{"compound": "Ga1 Pd2 V1", "space_group": "I4/mmm, tetragonal", "method": "PBE", "total magnetic moment per atom [μB/atom]": 0.00}